Simulation summary

According to r2SCAN+rVV10, YCo2Al2 (I4/mmm) has a density of states within about 0.2 eV of the Fermi energy of 0.803 states/eV per atom.